First-principles data

crystal	case	theory	remark	log base 10 of the number of barrier crossings per second per open site from the gas at 25 °C and 1 Torr	log base 10 of the number of barrier crossings per second per open site from the gas at 250 °C and 1 Torr	log base 10 of the number of barrier crossings per second per open site from the gas at 600 °C and 1 Torr
non-crystalline Si3N4 with surface concentrations [NH2] = 4.3 nm⁻² and [NH] = 4.3 nm⁻²	etch step (*N)2(*NH)Si(NH2) + HF(g) → (*N)2(*NH)SiF + NH3(g) (HF replacing NH2, with a neighbouring group of the surface as the proton's relay), at the Si that starts bonded to N at 1.71, N at 1.71, N at 1.81 and N at 1.85 Å, whose 1.71 Å bond breaks, 1.16 nm² cell	transition-state theory on HSE06-D3(BJ)//r2SCAN+rVV10	r2SCAN+rVV10 missed its lab check on barriers; its edge-sharing tetrahedra may be unusually reactive; one patch of a glass that a learned potential made; one site of one small amorphous model; other bonds change too; the surface is metastable, as it has a lower form	-7.6	-3.7	-1.7